Calculated properties

Calculations on K4ZnO3 (P-1) with DFT (r2SCAN) yield a valence-band separation E_v1 − E_v2 of 0.00 eV.
Calculations on AgInSnSe3 (Cmcm) with r2SCAN+rVV10 yield a valence-band separation E_v1 − E_v2 of 0.27 eV.
Calculations on KLiBaBr4 (P21/m) with r2SCAN+rVV10 yield a valence-band separation E_v1 − E_v2 of 0.00 eV.
With DFT (r2SCAN), we obtain for BiCuPtS3 (P212121) a valence-band separation E_v1 − E_v2 of 0.02 eV.
With DFT (r2SCAN), we obtain for Ba2LaSbO6 (Fm-3m) a valence-band separation E_v1 − E_v2 of 0.00 eV.
With r2SCAN+rVV10, we obtain for BaSrMgSbAs (Cmc21) a valence-band separation E_v1 − E_v2 of 0.21 eV.
Calculations on ordered Cs0.5Li0.5HgBr3 (R-3) with r2SCAN+rVV10 yield a valence-band separation E_v1 − E_v2 of 0.00 eV.
Calculations on LiV3O8 (P21/m) with DFT (r2SCAN) yield a valence-band separation E_v1 − E_v2 of 0.00 eV.
With r2SCAN+rVV10, we obtain for RbCuGa2Br8 (P-3) a valence-band separation E_v1 − E_v2 of 0.00 eV.
With r2SCAN+rVV10, we obtain for C10H16BrN2S4Sb (P-1) a valence-band separation E_v1 − E_v2 of 0.00 eV.
With DFT (r2SCAN), we obtain for YVO4 (Cmcm) a valence-band separation E_v1 − E_v2 of 0.00 eV.
With DFT (r2SCAN), we obtain for BiInV2O8 (P-3m1) a valence-band separation E_v1 − E_v2 of 0.53 eV.
With r2SCAN+rVV10, we obtain for Ga4SnSb2Te (I-42m) a valence-band separation E_v1 − E_v2 of 0.00 eV.
With DFT (r2SCAN), we obtain for CaZn3O4 (Amm2) a valence-band separation E_v1 − E_v2 of 0.00 eV.
With DFT (r2SCAN), we obtain for FeSbSe (P21/c) a valence-band separation E_v1 − E_v2 of 0.00 eV.
Calculations on La2SnF8 (C2/m) with DFT (r2SCAN) yield a valence-band separation E_v1 − E_v2 of 2.32 eV.